Calculated properties

monoclinic HfO$_2$ (P2$_1$/c), Ni at the Hf position, charge -1, spin 1/2, about C1 symmetry
functional: r2SCAN on HSE06 geometries
remark: the ground state is unsure
total hafnium spin population: 0.02 electrons
total nickel spin population: 0.95 electrons
total oxygen spin population: 0.03 electrons